Calculated properties

| Crystal | Symmetry | Functional | Density of states within about 0.4 eV of the Fermi level [states/eV per atom] |
|---|---|---|---|
| PaSO | F-43m | optB88-vdW | 1.651 |